reaction W((CH3)3CN)2(N(CH3)2)2* → W(CH3C(CH2)(CH3)N)((CH3)3CN)(N(CH3)2)2* + H* on W(110) by harmonic transition-state theory on rev-vdW-DF2 (remark: this method missed its lab check on barriers) → 200 °C forward rate constant, log10(k/s⁻¹) 8.5, 300 °C forward rate constant, log10(k/s⁻¹) 9.3, 400 °C forward rate constant, log10(k/s⁻¹) 9.8, common logarithm of the rate constant of the back reaction in s⁻¹ per site, at 300 °C and unit coverages 2.5, log10 of the reaction probability per gas-surface collision at 300 °C 0.0
reaction SiI* → I* + Si* on Si-terminated NiSi2(111) by harmonic transition-state theory on optB88-vdW//rev-vdW-DF2 (remark: the same calculation in rev-vdW-DF2 missed its lab check on barriers; the saddle is mainly another motion than the bond's breaking) → 200 °C forward rate constant, log10(k/s⁻¹) 9.2, 300 °C forward rate constant, log10(k/s⁻¹) 9.8, 400 °C forward rate constant, log10(k/s⁻¹) 10.2, common logarithm of the rate constant of the back reaction in s⁻¹ per site, at 300 °C and unit coverages 6.0
AlH3Br(ads) → AlH2Br(ads) + H(ads) on Al-terminated γ-TiAl(110) by harmonic transition-state theory on optB88-vdW//rev-vdW-DF2 (remark: the same calculation in rev-vdW-DF2 missed its lab check on barriers; a bond is so stretched that an adsorbate may be little more than its pieces) → 200 °C forward rate constant, log10(k/s⁻¹) 11.6, 300 °C forward rate constant, log10(k/s⁻¹) 11.9, 400 °C forward rate constant, log10(k/s⁻¹) 12.1, common logarithm of the rate constant of the back reaction in s⁻¹ per site, at 300 °C and unit coverages 9.8
surface step CH2CHCHCO* + O* → CHCHCHCO* + OH* on the (111) face of rhodium by harmonic transition-state theory on RPBE//rev-vdW-DF2 → log10 of the site-normalized forward rate constant in s⁻¹ at unit coverages, 200 °C -3.3, log10 of the site-normalized forward rate constant in s⁻¹ at unit coverages, 300 °C -0.4, log10 of the site-normalized forward rate constant in s⁻¹ at unit coverages, 400 °C 1.6, common logarithm of the rate constant of the back reaction in s⁻¹ per site, at 300 °C and unit coverages 2.7
CHCHCHCHCHO(ads) → CHCHCHCHCO(ads) + H(ads) on the Co(0001) surface by harmonic transition-state theory on rev-vdW-DF2 (remark: this method missed its lab check on barriers) → 200 °C forward rate constant, log10(k/s⁻¹) 11.2, 300 °C forward rate constant, log10(k/s⁻¹) 11.5, 400 °C forward rate constant, log10(k/s⁻¹) 11.8, common logarithm of the rate constant of the back reaction in s⁻¹ per site, at 300 °C and unit coverages 9.3
reaction PhEt* → cyclo[C(CHCH3)CHCHCHCHCH]* + H* on Mo(110), PhEt: ethylbenzene by harmonic transition-state theory on optB88-vdW//rev-vdW-DF2 (remark: the same calculation in rev-vdW-DF2 missed its lab check on barriers) → 200 °C forward rate constant, log10(k/s⁻¹) 11.2, 300 °C forward rate constant, log10(k/s⁻¹) 11.4, 400 °C forward rate constant, log10(k/s⁻¹) 11.6, common logarithm of the rate constant of the back reaction in s⁻¹ per site, at 300 °C and unit coverages 6.0, log10 of the reaction probability per gas-surface collision at 300 °C 0.0
reaction Mo(N(CH3)2)(NH2)* → Mo(N(CH3)2)* + NH2* on Mo/N-terminated β-Mo2N(001) by harmonic transition-state theory on optB88-vdW//rev-vdW-DF2 (remark: the same calculation in rev-vdW-DF2 missed its lab check on barriers) → 200 °C forward rate constant, log10(k/s⁻¹) 1.8, 300 °C forward rate constant, log10(k/s⁻¹) 3.8, 400 °C forward rate constant, log10(k/s⁻¹) 5.1, common logarithm of the rate constant of the back reaction in s⁻¹ per site, at 300 °C and unit coverages 11.6
amidinate ligand loss (Al(Me-amd)Cl* → AlCl* + Me-amd*) on the Al/Ir termination of IrAl(110), Me-amd: N,N'-dimethylacetamidinate by harmonic transition-state theory on rev-vdW-DF2 (remark: this method missed its lab check on barriers) → 200 °C forward rate constant, log10(k/s⁻¹) 9.7, 300 °C forward rate constant, log10(k/s⁻¹) 10.2, 400 °C forward rate constant, log10(k/s⁻¹) 10.6, common logarithm of the rate constant of the back reaction in s⁻¹ per site, at 300 °C and unit coverages 10.8
reaction Ti(CH3)2(Cp)* → Ti(CH3)(Cp)* + CH3* on Si-terminated C49-TiSi2(021) (axes a < c < b) by harmonic transition-state theory on RPBE//rev-vdW-DF2 → 200 °C forward rate constant, log10(k/s⁻¹) 6.6, 300 °C forward rate constant, log10(k/s⁻¹) 7.6, 400 °C forward rate constant, log10(k/s⁻¹) 8.3, common logarithm of the rate constant of the back reaction in s⁻¹ per site, at 300 °C and unit coverages -1.3
surface step CH3N(CH3)CH2C(CH3)(O)O* + O* → CH3N(CH2)CH2C(CH3)(O)O* + OH* on the (111) face of copper by harmonic transition-state theory on RPBE//rev-vdW-DF2 → log10 of the site-normalized forward rate constant in s⁻¹ at unit coverages, 200 °C 6.5, log10 of the site-normalized forward rate constant in s⁻¹ at unit coverages, 300 °C 7.9, log10 of the site-normalized forward rate constant in s⁻¹ at unit coverages, 400 °C 8.8, common logarithm of the rate constant of the back reaction in s⁻¹ per site, at 300 °C and unit coverages 7.4
elementary step cyclo[C(CH(CH3)2)CH2CH2C(CH3)CHCH]* -> cyclo[C(CH(CH3)2)CHCH2C(CH3)CHCH]* + H* on the Ru(0001) surface by harmonic transition-state theory on RPBE//rev-vdW-DF2 → 200 °C forward rate constant, log10(k/s⁻¹) 10.4, 300 °C forward rate constant, log10(k/s⁻¹) 11.0, 400 °C forward rate constant, log10(k/s⁻¹) 11.4, common logarithm of the rate constant of the back reaction in s⁻¹ per site, at 300 °C and unit coverages 4.3, log10 of the reaction probability per gas-surface collision at 300 °C -8.2
dissociation of adsorbed SiN into adsorbed N and Si on Ir(111) by harmonic transition-state theory on r2SCAN+rVV10//rev-vdW-DF2 (remark: the same calculation in rev-vdW-DF2 missed its lab check on barriers) → 200 °C forward rate constant, log10(k/s⁻¹) 9.4, 300 °C forward rate constant, log10(k/s⁻¹) 9.9, 400 °C forward rate constant, log10(k/s⁻¹) 10.3, common logarithm of the rate constant of the back reaction in s⁻¹ per site, at 300 °C and unit coverages 3.6
CH3C(CH)OH(ads) → CH2C(CH)OH(ads) + H(ads) on the Ni(111) surface by harmonic transition-state theory on r2SCAN+rVV10//rev-vdW-DF2 (remark: the same calculation in rev-vdW-DF2 missed its lab check on barriers) → 200 °C forward rate constant, log10(k/s⁻¹) 6.2, 300 °C forward rate constant, log10(k/s⁻¹) 7.3, 400 °C forward rate constant, log10(k/s⁻¹) 8.0, common logarithm of the rate constant of the back reaction in s⁻¹ per site, at 300 °C and unit coverages 5.0
surface step CHC* + O* → C2* + OH* on the (111) face of platinum by harmonic transition-state theory on optB88-vdW//rev-vdW-DF2 (remark: the same calculation in rev-vdW-DF2 missed its lab check on barriers) → log10 of the site-normalized forward rate constant in s⁻¹ at unit coverages, 200 °C -1.5, log10 of the site-normalized forward rate constant in s⁻¹ at unit coverages, 300 °C 1.0, log10 of the site-normalized forward rate constant in s⁻¹ at unit coverages, 400 °C 2.9, common logarithm of the rate constant of the back reaction in s⁻¹ per site, at 300 °C and unit coverages 8.5
CH3CHCH2* → CH3CCH2* + H* on the Al-terminated θ-CuAl2(001) surface by harmonic transition-state theory on RPBE//rev-vdW-DF2 → 200 °C forward rate constant, log10(k/s⁻¹) 0.4, 300 °C forward rate constant, log10(k/s⁻¹) 2.6, 400 °C forward rate constant, log10(k/s⁻¹) 4.2, common logarithm of the rate constant of the back reaction in s⁻¹ per site, at 300 °C and unit coverages 3.5, log10 of the reaction probability per gas-surface collision at 300 °C -11.3
formation of surface-bound ethylcyclopentadienyl and SiI3 from adsorbed cyclo[C(CH2CH3)(SiI3)CHCHCHCH] on the mixed Ni–Si termination of NiSi(111) by harmonic transition-state theory on r2SCAN+rVV10//rev-vdW-DF2 (remark: the same calculation in rev-vdW-DF2 missed its lab check on barriers; the saddle is mainly another motion than the bond's breaking; further bonds break past the saddle) → 200 °C forward rate constant, log10(k/s⁻¹) 4.0, 300 °C forward rate constant, log10(k/s⁻¹) 5.7, 400 °C forward rate constant, log10(k/s⁻¹) 6.9, common logarithm of the rate constant of the back reaction in s⁻¹ per site, at 300 °C and unit coverages -11.3, log10 of the reaction probability per gas-surface collision at 300 °C 0.0
reaction Sc(Me-amd)* → Sc* + Me-amd* on Sc/Si-terminated ScSi(010) (axes c < a < b), Me-amd: N,N'-dimethylacetamidinate by harmonic transition-state theory on optB88-vdW//rev-vdW-DF2 (remark: the same calculation in rev-vdW-DF2 missed its lab check on barriers; the program warned about an electronic state) → 200 °C forward rate constant, log10(k/s⁻¹) -1.8, 300 °C forward rate constant, log10(k/s⁻¹) 0.8, 400 °C forward rate constant, log10(k/s⁻¹) 2.6, common logarithm of the rate constant of the back reaction in s⁻¹ per site, at 300 °C and unit coverages 8.6
MoF5* + SiH3* → MoF4* + SiH3F* step on the (112) surface of tetragonal MoSi2 with Si termination by harmonic transition-state theory on r2SCAN+rVV10//rev-vdW-DF2 (remark: the same calculation in rev-vdW-DF2 missed its lab check on barriers; no saddle, as the path falls straight to the products; further bonds break past the saddle) → log10 of the site-normalized forward rate constant in s⁻¹ at unit coverages, 200 °C 2.8, log10 of the site-normalized forward rate constant in s⁻¹ at unit coverages, 300 °C 4.3, log10 of the site-normalized forward rate constant in s⁻¹ at unit coverages, 400 °C 5.4, common logarithm of the rate constant of the back reaction in s⁻¹ per site, at 300 °C and unit coverages 6.0
NbBr5 + SiCl3 → NbBr4 + SiBrCl3 reaction with all species adsorbed on Si-terminated NbSi2(10-12) by harmonic transition-state theory on RPBE//rev-vdW-DF2 (remark: further bonds break past the saddle) → log10 of the site-normalized forward rate constant in s⁻¹ at unit coverages, 200 °C -1.1, log10 of the site-normalized forward rate constant in s⁻¹ at unit coverages, 300 °C 1.3, log10 of the site-normalized forward rate constant in s⁻¹ at unit coverages, 400 °C 3.0, common logarithm of the rate constant of the back reaction in s⁻¹ per site, at 300 °C and unit coverages -1.4
elementary step CH3CH* → CH2CH* + H* at the Al/Sc-terminated (111) surface of Al3Sc by harmonic transition-state theory on RPBE//rev-vdW-DF2 → 200 °C forward rate constant, log10(k/s⁻¹) 2.3, 300 °C forward rate constant, log10(k/s⁻¹) 4.2, 400 °C forward rate constant, log10(k/s⁻¹) 5.6, common logarithm of the rate constant of the back reaction in s⁻¹ per site, at 300 °C and unit coverages 9.2
reaction Al(C2H5)(Cp)* → Al(C2H5)* + (Cp)* on Al-terminated Al3Ti(110) by harmonic transition-state theory on optB88-vdW//rev-vdW-DF2 (remark: the same calculation in rev-vdW-DF2 missed its lab check on barriers; the saddle has no imaginary mode on a rigid slab) → 200 °C forward rate constant, log10(k/s⁻¹) 10.6, 300 °C forward rate constant, log10(k/s⁻¹) 10.9, 400 °C forward rate constant, log10(k/s⁻¹) 11.1, common logarithm of the rate constant of the back reaction in s⁻¹ per site, at 300 °C and unit coverages 9.2
process Ti(NH2)Cl(a) → Ti(HCl)(NH)(a) at the N/Ti-terminated TiN(100) surface by harmonic transition-state theory on rev-vdW-DF2 (remark: this method missed its lab check on barriers) → 200 °C forward rate constant, log10(k/s⁻¹) -17.2, 300 °C forward rate constant, log10(k/s⁻¹) -11.6, 400 °C forward rate constant, log10(k/s⁻¹) -7.7, log₁₀ of the backward rate constant kb (s⁻¹) at 300 °C 12.0
reaction cod* → cyclo[CCH2CH2CHCHCH2CH2CH]* + H* on Si-terminated IrSi(011) (axes b < a < c), cod: 1,5-cyclooctadiene by harmonic transition-state theory on RPBE//rev-vdW-DF2 → 200 °C forward rate constant, log10(k/s⁻¹) 3.1, 300 °C forward rate constant, log10(k/s⁻¹) 4.9, 400 °C forward rate constant, log10(k/s⁻¹) 6.2, common logarithm of the rate constant of the back reaction in s⁻¹ per site, at 300 °C and unit coverages 7.9, log10 of the reaction probability per gas-surface collision at 300 °C -15.0
reaction CoH(tmeda)Cl* → Co(tmeda)Cl* + H* on Al/Co-terminated CoAl(110), tmeda: tetramethylethylenediamine by harmonic transition-state theory on optB88-vdW//rev-vdW-DF2 (remark: the same calculation in rev-vdW-DF2 missed its lab check on barriers; the program warned about an electronic state) → 200 °C forward rate constant, log10(k/s⁻¹) 10.3, 300 °C forward rate constant, log10(k/s⁻¹) 10.8, 400 °C forward rate constant, log10(k/s⁻¹) 11.1
adsorbed-state dissociation Al(N(CH3)2)F2* → AlF2* + N(CH3)2* on RhAl(110) terminated by both Al and Rh by harmonic transition-state theory on rev-vdW-DF2 (remark: this method missed its lab check on barriers) → 200 °C forward rate constant, log10(k/s⁻¹) 5.1, 300 °C forward rate constant, log10(k/s⁻¹) 6.5, 400 °C forward rate constant, log10(k/s⁻¹) 7.5, common logarithm of the rate constant of the back reaction in s⁻¹ per site, at 300 °C and unit coverages 9.4, log10 of the reaction probability per gas-surface collision at 300 °C 0.0
surface step Si3H8* + Br* ⟶ SiH3SiH2SiH2* + HBr* on tetragonal WSi2(112) terminated by Si by harmonic transition-state theory on r2SCAN+rVV10//rev-vdW-DF2 (remark: the same calculation in rev-vdW-DF2 missed its lab check on barriers) → log10 of the site-normalized forward rate constant in s⁻¹ at unit coverages, 200 °C -1.6, log10 of the site-normalized forward rate constant in s⁻¹ at unit coverages, 300 °C 0.8, log10 of the site-normalized forward rate constant in s⁻¹ at unit coverages, 400 °C 2.5, common logarithm of the rate constant of the back reaction in s⁻¹ per site, at 300 °C and unit coverages 6.4
NH3* dissociation to NH2* + H* over ε-TaN(10-11) with N termination by harmonic transition-state theory on rev-vdW-DF2 (remark: this method missed its lab check on barriers) → 200 °C forward rate constant, log10(k/s⁻¹) 5.1, 300 °C forward rate constant, log10(k/s⁻¹) 6.3, 400 °C forward rate constant, log10(k/s⁻¹) 7.1, common logarithm of the rate constant of the back reaction in s⁻¹ per site, at 300 °C and unit coverages -4.5, log10 of the reaction probability per gas-surface collision at 300 °C 0.0
ligand dissociation step Ru(cyclo[C(CHCH3)CHCHCHCH])(ad) → cyclo[C(CHCH3)CHCHCHCH](ad) + Ru(ad) on the Al-terminated (100) facet of RuAl by harmonic transition-state theory on RPBE//rev-vdW-DF2 (remark: DFT didn't follow the whole path; the saddle is mainly another motion than the bond's breaking) → 200 °C forward rate constant, log10(k/s⁻¹) 0.8, 300 °C forward rate constant, log10(k/s⁻¹) 2.9, 400 °C forward rate constant, log10(k/s⁻¹) 4.5, common logarithm of the rate constant of the back reaction in s⁻¹ per site, at 300 °C and unit coverages 7.1
HfN(100), Hf/N-terminated: N2H4* → 2 NH2* by harmonic transition-state theory on RPBE//rev-vdW-DF2 (remark: the program warned about an electronic state) → 200 °C forward rate constant, log10(k/s⁻¹) 11.8, 300 °C forward rate constant, log10(k/s⁻¹) 12.1, 400 °C forward rate constant, log10(k/s⁻¹) 12.3, common logarithm of the rate constant of the back reaction in s⁻¹ per site, at 300 °C and unit coverages -13.2, log10 of the reaction probability per gas-surface collision at 300 °C -0.4